At the PBEsol on HSE06 geometries level, C on O's site next to Ge on Al's site in α-Al2O3 (R-3c) (charge +1, spin 1, about C1 symmetry, nucleus: Al with 5 O at 1.84 to 1.97 Å and 1 C at 1.98 Å, 1.98 Å from the atom with the most spin) shows a quadrupole coupling eQVzz/h of ²⁷Al of -5.71 MHz and a net spin on the atom (in its Voronoi cell) of 0.045 electrons. At the HSE06 level, a boron dopant on an aluminum site complexed with a vacant aluminum site (BAl–VAl) in wurtzite AlN (P63mc) (charge -1, spin 1, about C1 symmetry, nucleus: Al with 4 N at 1.88 to 1.94 Å, 1.94 Å from the atom with the most spin) shows a quadrupole coupling eQVzz/h of ²⁷Al of 5.08 MHz, a field-gradient asymmetry η of 0.58, a net spin on the atom (in its Voronoi cell) of -0.001 electrons, a net s spin on the atom (in its PAW sphere) of -0.003 electrons, a net p spin on the atom (in its PAW sphere) of -0.005 electrons and a net d spin on the atom (in its PAW sphere) of 0.003 electrons.